DD-PBE0 on HSE06 geometries predicts that the (Cd$_\text{Ga}$ + Ca$_\text{Ga}$) complex in wurtzite GaN (space group P6$_{3}$mc) (q = -1, S = 1/2, approximate Cs symmetry) has a total net spin on calcium atoms of 0.03 electrons, a total net spin on cadmium atoms of 0.02 electrons, a total net spin on gallium atoms of -0.01 electrons and a total net spin on nitrogen atoms of 0.96 electrons.

r2SCAN gives Cu on Y's site in cubic Y2O3 (space group Ia-3) (on the Y site with 6 O neighbours at a mean 2.28 Å, net spin 1 μB at charge +1 and 2 μB at charge 0, in a metastable form at charge 0) (remark: this method missed its lab check) a (1+/0) thermodynamic transition level above the valence band edge of 0.32 eV and a (1+/0) thermodynamic transition level below the conduction band edge of 4.35 eV.